Computed values

| Crystal | Space group | Theory | Cell volume per atom [A^3/atom] |
|---|---|---|---|
| GeSbSe | No. 52 | PBE+D3(BJ) | 28.8 |
| ordered Cd0.5Zn0.5S | No. 156 | PET-MAD-S 1.6+D3(BJ) (machine-learned potential) | 22.0 |